| formula | symmetry | case | experiment | method | result |
|---|---|---|---|---|---|
| MgMoF6 | R-3 | - | - | r²SCAN+U and HSE06 | low-frequency dielectric constant 5 |
| LiSr3TaO6 | R-3c, #167 | - | - | r²SCAN | formation energy relative to the convex hull 0.0 meV/atom; cohesive energy (E_coh) 5.99 eV atom⁻¹; ρ 5.85 g/cm³; DFT+SOC formation energy -3.080 eV atom⁻¹ |
| CsMn2V2O7Cl | Pma2, #28 | - | - | r²SCAN+U | high-frequency edge of the phonon DOS 943 1/cm; highest zone-centre LO frequency 938 1/cm; arithmetic mean of the phonon frequencies 331 1/cm; TD derived from the average phonon frequency 634 K; maximum phonon gap 204 1/cm; vibrational energy at 0 K 61.5 meV/atom |
| Sr2PbO4 | Pbam, #55 | at 600 K | - | r²SCAN | a-axis lattice thermal conductivity of a single 100 nm grain 2.2 W/(m K); lattice thermal conductivity along the b axis within a single 100 nm grain 2.2 W/(m K); c-axis lattice thermal conductivity of a single 100 nm grain 3.1 W/(m K) |
| ordered Sn0.25Ge0.75 | P-4m2, #115 | - | - | r²SCAN | a-axis CTE at 300 K 7.1 10⁻⁶/K; axial thermal expansivity (1/b)(db/dT) at 300 K 7.1 10⁻⁶/K; axial thermal expansivity αc at 300 K 6.3 10⁻⁶/K |
| alpha-SnSe | Pnma, #62 | - | - | r²SCAN+rVV10 and r²SCAN | mean energy of the longitudinal polar phonons 22 meV |
| SC16 GaAs | - | at 300 K | GaAs (phase not stated): thermal conductivity 45 W/(m K) (undoped, lattice thermal conductivity) | r²SCAN | lattice heat conductivity 14 W/(m K); lattice thermal conductivity κ_pure of isotopically pure material 15 W/(m K); lattice thermal conductivity at a grain size of 100 nm 6.0 W/(m K); lattice thermal diffusivity 7.8 mm²/s; volumetric heat capacity at constant volume 1.84 MJ/(m³ K); heat-capacity-weighted anharmonic phonon linewidth as a percentage of frequency 0.75 |
| Ag6ZnF8 | R-3, #148 | - | - | r²SCAN | high-frequency edge of the phonon DOS 425 1/cm; arithmetic mean of the phonon frequencies 165 1/cm; TD derived from the average phonon frequency 317 K; maximum phonon gap 31 1/cm; vibrational energy at 0 K 30.8 meV/atom; constant-volume specific heat (Cv, 298 K) 0.404 kJ/(kg K) |
| BaCoN3 | C2/m, #12 | at 300 K | - | r²SCAN | frequency at 50% cumulative lattice thermal conductivity 32 1/cm; frequency at 90% cumulative lattice thermal conductivity 86 1/cm |
| LaScS3 | Pnma, #62 | at 300 K | - | r²SCAN | percentage ratio of third-order to harmonic forces under classical thermal sampling 16; percentage contribution of four-phonon processes to the scattering of heat-carrying phonons 7; percentage of κ_lat carried by phonon coherences 14 |
| CuScHfS4 | Imma | - | - | HSE06 + SOC | thermopower of the undoped material at 600 K assuming DOS-proportional scattering -678 uV/K; thermopower of the undoped material at 900 K assuming DOS-proportional scattering -467 uV/K |
| monoclinic Fe3Se4 | - | - | - | r²SCAN+rVV10 | mean on-site interatomic force constant (IFC) for Fe 73 N/m; mean on-site interatomic force constant (IFC) for Se 106 N/m |